DFT results

compound & system & method & remark & share of the named motion in the band [%] \\
\hline
α-cristobalite SiO2(101) with 4.9 single silanols per nm² & band of the umbrella of CH3 bonded to O (mixed with the antisymmetric deformation of CH3 bonded to O; 3 modes per cell) at the reacting site after the step O-H* + Si(nPr)(OMe)3 → O-Si(nPr)(OMe)2* + MeOH, 1.6 nm² cell & r2SCAN+rVV10 & the product may have lower forms & 60 \\